Calculated properties

Compound  Symmetry  Case  Theory  Remark  Result
monoclinic tritin tetraoxide  P21/c, #14  Fe replacing Sn (Fe_{Sn}) (3-fold site), 1 in 12  TM  -  net μ_spin per cell 4 μ_B; max. atomic spin moment ms 3.453 μ_B
monoclinic TaNb4TiC3  Cm, #8  neutral C-site vacancy (V_{C}) (next to 4 Nb and 2 Ti), 36-atom cell  DFT (r2SCAN)  -  N(E) within ~0.4 eV of EF 0.450 states/eV per atom
Rb3BiF6  R3  neutral Rb vacancy (site 1 of 3), 30-atom cell  DD-RSH-CAM  -  calculated E_LUMO − E_HOMO 4.727 eV; net μ_spin per cell 1 μ_B; max. atomic spin moment ms 0.220 μ_B
rhombohedral PbSnTe2 (11-20) surface  R-3m, #166  6.7 Å film  DFT-PBEsol  -  γ_surf 0.5 J m⁻²
orthorhombic Mg2NiGa3 (0 1 0) surface  Cmcm, #63  4.2 Å film  DFT-PBEsol  doubtful  N(E) within ~0.2 eV of EF 0.561 states/eV per atom
orthorhombic BaIrPdIn2  Cmme, #67  Pb replacing In (Pb_{In}) (5-fold site), 1 in 12  DFT (r2SCAN)  -  N(E) within ~0.4 eV of EF 0.533 states/eV per atom
orthorhombic ordered Cd0.5Zn0.5O (1 0 0) surface  Pna21, #33  5.9 Å film  HISS  -  valence band maximum below the vacuum level 6.8 eV
tetragonal Hf2TaGe2 (1 0 1) surface  P4/mbm, #127  9.8 Å film  GAM  doubtful: it includes the strain energy of another functional's geometry  γ_surf 2.6 J m⁻²
monoclinic Ta2Mo (1 0 0) surface  C2/m, #12  16.0 Å film  DFT (r2SCAN)  -  γ_surf 3.2 J m⁻²
triclinic Mg3Cd3S2Te4  P1, #1  P replacing S (P_{S}) (next to 2 Cd and 2 Mg), 1 in 6  TM  -  net μ_spin per cell 1 μ_B; max. atomic spin moment ms 0.264 μ_B
monoclinic MnNi2S6  C2/m, #12  -  DFT (r2SCAN)  -  max. atomic spin moment ms 3.037 μ_B
SrAu2ZnSn  I-4m2  (100) surface, 11.0 Å film  DFT (LDA)  -  workfunction 4.1 eV
triclinic In6AsSb5  P-1, #2  -  vdW-DF2  -  N(E) within ~0.4 eV of EF 0.586 states/eV per atom
CaMoO3  Pnma  Ta substituting for Mo, 1 in 8  DFT-PBEsol  -  N(E) within ~0.4 eV of EF 0.469 states/eV per atom
WN2  Fd-3m  -  DD-RSH-CAM  -  calculated width of the largest electronic gap close to EF 1.405 eV; calculated E_LUMO − E_HOMO 1.405 eV
MnAsS4  -  Sn replacing As (Sn_{As}) in a sheet, 1 in 6  DFT-PBEsol  -  workfunction 5.6 eV